Compound, Symmetry, Method, Remark, Decomposition energy for loss of solid I [eV per I atom]
tetragonal PdSeI, P42/mmc, optB86b-vdW, -, 0.172
monoclinic SrIn2I8, C2/m, r²SCAN+rVV10, the crystal is unstable, 0.57